DFT results

Pd<sub>2</sub>Pt<sub>2</sub>GeSi<sub>3</sub> (Pm, monoclinic), Au<sub>Pt</sub> (next to 3 Ge, 4 Pd and 3 Si), Au doping level: 25% by r2SCAN -> density of states N(E) averaged over approximately E<sub>F</sub> ± 0.4 eV 0.287 states/eV per atom
AlAg (P2/m, monoclinic), Zn<sub>Ag</sub> (next to 10 Ag and 2 Al), 1 out of 16 by PBEsol (remark: doubtful) -> density of states N(E) averaged over approximately E<sub>F</sub> ± 0.4 eV 0.283 states/eV per atom
VNbTa<sub>2</sub>Ti<sub>2</sub>C<sub>6</sub> (Amm2, orthorhombic), neutral Vac<sub>C</sub> (site 5 of 6), periodic cell with 24 atoms by r2SCAN -> density of states N(E) averaged over approximately E<sub>F</sub> ± 0.4 eV 0.387 states/eV per atom
MoNbS<sub>2</sub>Se<sub>2</sub>, 2D sheet by r2SCAN (remark: doubtful) -> density of states N(E) averaged over approximately E<sub>F</sub> ± 0.4 eV 0.469 states/eV per atom